1. a Si dangling bond (backed by three Si) near the interface of SiO2 on Si(001), 0.7 Å into the Si from interface 2, total charge 0, reaction: Si-F + H2O → Si-OH + HF: RPBE (remark: one path at one site in one model; not checked against measurements) relative energy of the initial configuration (zero: neutral passivated defect alone + gaseous H₂O) 0.38 eV, energy at the top of the reaction barrier, taking the isolated uncharged passivated site plus H₂O in vacuum as zero 1.41 eV, energy of the final state with respect to the neutral passivated site alone and a free H₂O molecule 0.57 eV
2. near-interface Si dangling bond with three Si back-bonds at HfO₂/Si(001), 0.7 Å into the Si from interface 2, the lower (001) face of Si against HfO2, total charge 0, reaction: Si-Cl + H2O → Si-OH + HCl: DFT (r2SCAN) (remark: one path at one site in one model; an end point may not be fully relaxed; not checked against measurements) relative energy of the initial configuration (zero: neutral passivated defect alone + gaseous H₂O) 0.38 eV